First-principles data

Task: estimate the MACE-MPA-0 (machine-learned potential) result for CdPtSn [F-43m] (remark: without LO-TO splitting).
Answer: highest zone-center phonon frequency 123 cm⁻¹

Q: What does MACE-MPA-0 (machine-learned potential) give for Cr4Ta5W [P4/mmm] (remark: without LO-TO splitting)?
A: The highest zone-center phonon frequency is 266 cm⁻¹.

Q: What does MACE-MPA-0+D3(BJ) (machine-learned potential) give for CaOSnSr2 [P4/mmm] (remark: without LO-TO splitting)?
A: The highest zone-center phonon frequency is 265 cm⁻¹.

Task: estimate the PET-OMat-S (machine-learned potential) result for Co3Fe2NiPt2 [I-4m2] (remark: without LO-TO splitting).
Answer: highest zone-center phonon frequency 229 cm⁻¹

Task: estimate the PET-OMat-S (machine-learned potential) result for BiIn2LaTe4 [P2/m] (remark: without LO-TO splitting).
Answer: highest zone-center phonon frequency 127 cm⁻¹

Task: estimate the rVV10 result for C24H12B2N4S4 [P-1] (1 GPa) (remark: without LO-TO splitting).
Answer: highest zone-center phonon frequency 3141 cm⁻¹

Q: What does PBEsol give for CdMgS4Zn2 [I-42m] (remark: without LO-TO splitting)?
A: The highest zone-center phonon frequency is 371 cm⁻¹.

Q: What does HSE06 give for LuNi2 [Fd-3m] (in the unit cell of ScNi2) (remark: without LO-TO splitting)?
A: The highest zone-center phonon frequency is 339 cm⁻¹.

Q: What does EAM (force field) give for Co2Ni3Pd2 [Imm2] (remark: without LO-TO splitting)?
A: The highest zone-center phonon frequency is 273 cm⁻¹.

Task: estimate the PBEsol result for TaW2Mo13 [P4/mmm] (remark: without LO-TO splitting).
Answer: highest zone-center phonon frequency 271 cm⁻¹

Task: estimate the PBEsol result for As2CoMo [P63/mmc] (remark: without LO-TO splitting).
Answer: highest zone-center phonon frequency 283 cm⁻¹

Task: estimate the EAM (force field) result for W6Cu7 [R-3m] (remark: without LO-TO splitting).
Answer: highest zone-center phonon frequency 362 cm⁻¹

Q: What does PET-OMat-S (machine-learned potential) give for NaSnH [P21/m] (remark: without LO-TO splitting)?
A: The highest zone-center phonon frequency is 1341 cm⁻¹.

Q: What does PBEsol give for Ni5Pd [P-62m] (remark: without LO-TO splitting)?
A: The highest zone-center phonon frequency is 286 cm⁻¹.

Q: What does SevenNet-0 (machine-learned potential) give for AlCo5Cu [I4mm] (remark: without LO-TO splitting)?
A: The highest zone-center phonon frequency is 365 cm⁻¹.

Q: What does SevenNet-l3i5 (machine-learned potential) give for HfZrTi2V2Ru2 [P-4m2] (remark: not the ground state; without LO-TO splitting)?
A: The highest zone-center phonon frequency is 210 cm⁻¹.

Task: estimate the PET-OMat-S (machine-learned potential) result for CoGeRe [P-62m] (remark: without LO-TO splitting).
Answer: highest zone-center phonon frequency 321 cm⁻¹

Task: estimate the PET-OMat-S (machine-learned potential) result for Zr2FeAu [Pmc21] (remark: without LO-TO splitting).
Answer: highest zone-center phonon frequency 212 cm⁻¹

Task: estimate the LDA result for GeIr3 [Fm-3m] (remark: without LO-TO splitting).
Answer: highest zone-center phonon frequency 151 cm⁻¹

Task: estimate the SevenNet-l3i5 (machine-learned potential) result for Gd3O [P6322] (remark: without LO-TO splitting).
Answer: highest zone-center phonon frequency 186 cm⁻¹

Task: estimate the PBEsol result for HfN2V2 [Immm] (remark: without LO-TO splitting).
Answer: highest zone-center phonon frequency 681 cm⁻¹

Q: What does PET-OMat-S (machine-learned potential) give for S3Sc4 [Cmmm] (remark: without LO-TO splitting)?
A: The highest zone-center phonon frequency is 360 cm⁻¹.

Task: estimate the MACE-MPA-0 (machine-learned potential) result for Pb3S2Se4Zn3 [Cm] (remark: without LO-TO splitting).
Answer: highest zone-center phonon frequency 278 cm⁻¹

Q: What does PET-OMat-S (machine-learned potential) give for P2PdPtTm2 [P-4m2] (remark: without LO-TO splitting)?
A: The highest zone-center phonon frequency is 245 cm⁻¹.

Task: estimate the PET-OMat-S (machine-learned potential) result for HgIn4P4S [R3m] (remark: without LO-TO splitting).
Answer: highest zone-center phonon frequency 318 cm⁻¹

Task: estimate the HSE06 result for CaSe3Si [Pm-3m] (remark: without LO-TO splitting).
Answer: highest zone-center phonon frequency 194 cm⁻¹

Task: estimate the PET-MAD-S 1.6 (machine-learned potential) result for Al3BInSb5 [R3m] (remark: without LO-TO splitting).
Answer: highest zone-center phonon frequency 527 cm⁻¹

Q: What does PET-OMat-S (machine-learned potential) give for As4Cd2GeSi [P1] (remark: without LO-TO splitting)?
A: The highest zone-center phonon frequency is 358 cm⁻¹.

Q: What does MACE-MPA-0 (machine-learned potential) give for Ag4Sn [C2/m] (remark: doubtful; without LO-TO splitting)?
A: The highest zone-center phonon frequency is 116 cm⁻¹.

Task: estimate the MACE-MPA-0 (machine-learned potential) result for Co3Cu2Pt [Amm2] (remark: without LO-TO splitting).
Answer: highest zone-center phonon frequency 230 cm⁻¹

Q: What does PET-OMAD-S (machine-learned potential) give for Cd6S5Se [R3m] (remark: without LO-TO splitting)?
A: The highest zone-center phonon frequency is 291 cm⁻¹.

Q: What does PET-OMat-S (machine-learned potential) give for AlCo4Mo2Ta [P-4m2] (remark: without LO-TO splitting)?
A: The highest zone-center phonon frequency is 360 cm⁻¹.